First-principles data

According to DD-PBE0 on HSE06 geometries, gallium-site beryllium complexed with gallium-site manganese (Be_Ga–Mn_Ga) in wurtzite GaN (charge -1, spin 2, about Cs symmetry, nucleus: Ga with 4 N at 1.94 to 1.97 Å, 3.1 Å from the atom with the most spin, mean of 2 alike) has a nuclear quadrupole coupling constant (NQCC) of gallium-69 of 5.72 MHz and a net spin within the atom's Voronoi cell of 0.009 electrons.